Computed values

At the harmonic transition-state theory on RPBE//rev-vdW-DF2 level, the dissociation of adsorbed HCOOH into adsorbed COOH and H on (CH₃)₃CN-precovered Mo(110) (2.9 (CH₃)₃CN per nm²) (1.75 nm² cell) (remark: any barrier to entering the layer is left out) shows a log10 of the reaction probability per collision from the gas (300 °C, if the layer doesn't block it) of -6.1.
At the harmonic transition-state theory on r2SCAN+rVV10//rev-vdW-DF2 level, dissociation of adsorbed SiH₃Cl into adsorbed SiH₃ and adsorbed Cl on Ni-terminated δ-Ni₂Si(100), axes ordered b < a < c, at a CO precoverage of 5.7 nm⁻² (1.05 nm² cell) (remark: the same calculation in rev-vdW-DF2 missed its lab check on clean surfaces' barriers; the barrier may be too high, as the path starts above the reactants' lowest state; the layer rearranges into a higher form than its reference, and a lower one may exist; no saddle was found on the path) shows a log10 of the reaction probability per collision from the gas (300 °C, if the layer doesn't block it) of 0.0.
At the harmonic transition-state theory on optB88-vdW//rev-vdW-DF2 level, the reaction CH3OH* → CH3* + OH* on Ru(10-15) precovered with 2.2 tmm per nm² (1.35 nm² cell, tmm: trimethylenemethane) (remark: the same calculation in rev-vdW-DF2 missed its lab check on clean surfaces' barriers; the layer has a lower arrangement that the search missed; counts from the reactant's rearranged layer; the search may have missed a lower arrangement of the layer) shows a log10 of the reaction probability per collision from the gas (300 °C, if the layer doesn't block it) of -8.4.
At the harmonic transition-state theory on optB88-vdW//rev-vdW-DF2 level, the reaction Ir(MeCp)(cod)* → Ir(cod)* + (MeCp)* on Ir(211) precovered with 1.1 (MeCp) per nm² (1.82 nm² cell, cod: 1,5-cyclooctadiene) (remark: the same calculation in rev-vdW-DF2 missed its lab check on clean surfaces' barriers; may be too fast, as any rise to the separated fragments isn't counted) shows a log10 of the reaction probability per collision from the gas (300 °C, if the layer doesn't block it) of 0.0.
At the harmonic transition-state theory on RPBE//rev-vdW-DF2 level, SiH₂Cl₂* → SiHCl₂* + H* on I-precovered, Si-terminated TaSi₂(101̄2) (6.5 I/nm²) (1.53 nm² cell) (remark: the barrier may be too high, as the path starts above the reactants' lowest state; the layer rearranges into a higher form than its reference, and a lower one may exist; the search may have missed a lower arrangement of the layer) shows a log10 of the reaction probability per collision from the gas (300 °C, if the layer doesn't block it) of -38.2.
At the harmonic transition-state theory on rev-vdW-DF2 level, the reaction SiH3CH3* → CH3* + SiH3* on Si-terminated CoSi2(111) precovered with 3.4 acac per nm² (1.49 nm² cell, acac: acetylacetonate) (remark: this method missed its lab check on clean surfaces' barriers; the layer has a lower arrangement that the search missed; the surface itself rearranges; the layer rearranges into a higher form than its reference, and a lower one may exist; the barrier may be too low, as DFT didn't follow the whole path) shows a log10 of the reaction probability per collision from the gas (300 °C, if the layer doesn't block it) of -17.0.
At the harmonic transition-state theory on RPBE//rev-vdW-DF2 level, the reaction SiH3CH3* → SiH2CH3* + H* on Si-terminated MnP-type RhSi(011) (axes b < a < c) precovered with 8.8 CH3 per nm² (1.58 nm² cell) (remark: the layer has a lower arrangement that the search missed; the barrier may be too high, as the path starts above the reactants' lowest state; counts from the reactant's rearranged layer; the top may be too high, as its layer is in a higher form than the reactant's; the search may have missed a lower arrangement of the layer) shows a log10 of the reaction probability per collision from the gas (300 °C, if the layer doesn't block it) of -25.6.
At the harmonic transition-state theory on optB88-vdW//rev-vdW-DF2 level, the reaction SiH2I2* → SiHI2* + H* on Si-terminated Mo3Si(110) precovered with 3.7 N(CH3)2 per nm² (1.35 nm² cell) (remark: the same calculation in rev-vdW-DF2 missed its lab check on clean surfaces' barriers; the layer rearranges into a higher form than its reference, and a lower one may exist; the search may have missed a lower arrangement of the layer; any barrier to entering the layer is left out) shows a log10 of the reaction probability per collision from the gas (300 °C, if the layer doesn't block it) of 0.0.
At the harmonic transition-state theory on RPBE//rev-vdW-DF2 level, the step SiHCl₃* → SiCl₃* + H* on Cp-precovered NiSi(111) (Ni/Si termination, 1.9 Cp nm⁻²) (1.54 nm² cell) (remark: the saddle is mainly another motion than the bond's breaking; may be too fast, as any rise to the separated fragments isn't counted) shows a log10 of the reaction probability per collision from the gas (300 °C, if the layer doesn't block it) of -9.5.
According to harmonic transition-state theory on rev-vdW-DF2, Al(CH₃)₂Cl* ⟶ Al(CH₃)₂* + Cl* on a 3.1 nm⁻² Cp-precovered, Al-terminated RuAl(100) surface (1.61 nm² cell) (remark: this method missed its lab check on clean surfaces' barriers; the barrier may be far too high, as the top wasn't joined to the reactant; any barrier to entering the layer is left out; no saddle, as the path falls straight to the products; may be too fast, as any rise to the separated fragments isn't counted) has a log10 of the reaction probability per collision from the gas (300 °C, if the layer doesn't block it) of -5.9.
According to harmonic transition-state theory on r2SCAN+rVV10//rev-vdW-DF2, the dissociation of adsorbed RhH(PF₃)₄ into adsorbed Rh(PF₃)₄ and H on NH-precovered Rh(111) (5.7 NH per nm²) (1.57 nm² cell) (remark: the same calculation in rev-vdW-DF2 missed its lab check on clean surfaces' barriers; any barrier to entering the layer is left out; the slab's lower magnetic state isn't used; may be too fast, as any rise to the separated fragments isn't counted) has a log10 of the reaction probability per collision from the gas (300 °C, if the layer doesn't block it) of 0.0.
At the harmonic transition-state theory on RPBE//rev-vdW-DF2 level, the elementary step SiH₃N(CH₃)₂* → N(CH₃)₂* + SiH₃* on CoSi(100) (Co/Si termination) precovered with 1.9 Cp per nm² (1.56 nm² cell) (remark: may be too fast, as any rise to the separated fragments isn't counted) shows a log10 of the reaction probability per collision from the gas (300 °C, if the layer doesn't block it) of -10.9.
According to harmonic transition-state theory on r2SCAN+rVV10//rev-vdW-DF2, the reaction Pt(CH3)3(Cp)* → Pt(CH2)(CH3)2(Cp)* + H* on Si-terminated PtSi(011) (axes b < a < c) precovered with 17.7 Pt per nm² (1.58 nm² cell) (remark: the same calculation in rev-vdW-DF2 missed its lab check on clean surfaces' barriers; the barrier may be far too high, as the path may not begin at the reactant's lowest pose; may be too fast, as any rise to the separated fragments isn't counted) has a log10 of the reaction probability per collision from the gas (300 °C) of 0.0.
At the harmonic transition-state theory on optB88-vdW//rev-vdW-DF2 level, the reaction Al(CH3CH(CH2)CH3)3* → Al(CH3CH(CH2)CH3)2* + CH3CH(CH2)CH3* on Al/Sc-terminated Al3Sc(111) precovered with 15.3 Al per nm² (2.03 nm² cell) (remark: the same calculation in rev-vdW-DF2 missed its lab check on clean surfaces' barriers; the surface itself rearranges; the layer rearranges into a higher form than its reference, and a lower one may exist; no saddle, as the path falls straight to the products; may be too fast, as any rise to the separated fragments isn't counted) shows a log10 of the reaction probability per collision from the gas (300 °C) of 0.0.
According to harmonic transition-state theory on r2SCAN+rVV10//rev-vdW-DF2, WO₂Cl₂* dissociation into WO₂Cl* and Cl* on the Si-terminated (112) surface of tetragonal WSi₂ with 12.9 preadsorbed O atoms per nm² (1.24 nm² cell) (remark: the same calculation in rev-vdW-DF2 missed its lab check on clean surfaces' barriers; the surface itself rearranges; may include a further rebuilding of the surface; any barrier to entering the layer is left out) has a log10 of the reaction probability per collision from the gas (300 °C, if the layer doesn't block it) of -3.8.
At the harmonic transition-state theory on rev-vdW-DF2 level, SiH₂I₂* dissociation into SiH₂I* and I* on the Si-terminated (112) surface of tetragonal MoSi₂ with 14.5 preadsorbed F atoms per nm² (1.24 nm² cell) (remark: this method missed its lab check on clean surfaces' barriers; the layer has a lower arrangement that the search missed; the surface itself rearranges; the layer rearranges into a higher form than its reference, and a lower one may exist; may include a further rebuilding of the surface; only an estimate, as no saddle converged) shows a log10 of the reaction probability per collision from the gas (300 °C, if the layer doesn't block it) of -42.4.
According to harmonic transition-state theory on rev-vdW-DF2, Ni(CO)₄_ad → Ni(CO)₃_ad + CO_ad on H-precovered NiSi₂(111) (Si-term., 5.2 H_ad/nm²) (1.15 nm² cell) (remark: this method missed its lab check on clean surfaces' barriers; any barrier to entering the layer is left out; may be too fast, as any rise to the separated fragments isn't counted) has a log10 of the reaction probability per collision from the gas (300 °C, if the layer doesn't block it) of -4.6.
At the harmonic transition-state theory on rev-vdW-DF2 level, the reaction HCl* → Cl* + H* on Si-terminated IrSi(011) (axes b < a < c) precovered with 8.9 Cl per nm² (1.57 nm² cell) (remark: this method missed its lab check on clean surfaces' barriers; any barrier to entering the layer is left out) shows a log10 of the reaction probability per collision from the gas (300 °C, if the layer doesn't block it) of -2.3.
At the harmonic transition-state theory on RPBE//rev-vdW-DF2 level, the surface reaction of Cu(1-dimethylamino-2-propoxide)2*, Cu(dmap)2* → Cu(CH₃N(CH₃)CH₂C(CH₃)O)(dmap)* + H*, on Al-terminated θ-CuAl₂(001) with 5.5 C₂H₅ per nm² already adsorbed (1.83 nm² cell, dmap: 1-dimethylamino-2-propoxide) (remark: the surface itself rearranges; the layer rearranges into a higher form than its reference, and a lower one may exist; may be too fast, as any rise to the separated fragments isn't counted) shows a log10 of the reaction probability per collision from the gas (300 °C, if the layer doesn't block it) of -53.0.